DFT results

HSE06 hybrid DFT predicts that rhombohedral Ge₂TeI₂ (R3̄m) has a calculated band gap of 1.7 eV.
r²SCAN, from the optical spectrum predicts that CsCl-type MgTl has an intraband plasma frequency of 9.35 eV.
r²SCAN+U with the gap of HSE06, with independent particles gives NbWO5 (C2/c) a 365 nm k value of the film of 1.03 and a film refractive index at 365 nm of 3.09.
r²SCAN+rVV10 gives a (112̄1)-oriented hexagonal InPb₂Bi surface (P6̄m2) an E_vac − E_F of 3.9 eV.
G₀W₀@r²SCAN gives cubic KSb₂O₄ (Fd3̄m) a G0W0 band narrowing at the Fermi level (r2SCAN starting point) of -7 %, an occupied quasiparticle bandwidth from one-shot GW on r2SCAN of 7.63 eV and a quasiparticle residue Z_F at the Fermi surface in G₀W₀ starting from r2SCAN of 0.56.
HSE06 hybrid DFT predicts that K4Hf2(O2)F10 (C2/m) has a calculated minimum direct band gap of 6.21 eV.
Boltzmann equation in r²SCAN+U predicts that orthorhombic CsCuO (Cmcm) (temperature: 300) has an average lattice thermal conductivity at 300 K from the Boltzmann transport equation with r2SCAN+U of 1.39 W m⁻¹ K⁻¹, a minimum over directions of the lattice thermal conductivity κ_l at 300 K from Boltzmann transport using r2SCAN with a Hubbard U correction of 0.79 W m⁻¹ K⁻¹, a lattice thermal conductivity anisotropy κ_max/κ_min at 300 K (r2SCAN+U, BTE) of 2.84, an average phonon linewidth-to-frequency ratio at 300 K from the Boltzmann transport equation with r2SCAN+U of 5.63 % and a proportion of κ_lat due to intermode phonon tunnelling at 300 K (Boltzmann transport, r²SCAN+U) of 8.06 %.
HSE06 hybrid DFT gives 4H-Ge a calculated band gap of 0.6 eV.